Crystal & Symmetry & Case & Functional & Remark & Result \\
\hline
antimony atom replacing tin in a free-standing 1T-SnSe2 monolayer & - & - & hybrid DFT (HSE06) & such values missed their lab check & (+/0) level relative to the valence band maximum 0.70 eV; (+/0) level's depth below the conduction band minimum 0.82 eV; vacuum-referenced (+1/0) charge transition level -5.88 eV; (0/-) level relative to the valence band maximum 1.23 eV; (0/-) level's depth below the conduction band minimum 0.29 eV; vacuum-referenced (0/-1) charge transition level -5.35 eV \\
FeSi-type RuSi & P2_13 & I_Si center & DD-RSH-CAM & an unsure finite-size correction; spin-orbit coupling matters here, and is left out; a less sure level; a charge may not be stable; this method missed its lab check & (3+/2+) level relative to the valence band maximum 0.11 eV; (3+/2+) level's depth below the conduction band minimum 0.35 eV; (2+/+) level relative to the valence band maximum 0.22 eV; (2+/+) level's depth below the conduction band minimum 0.25 eV \\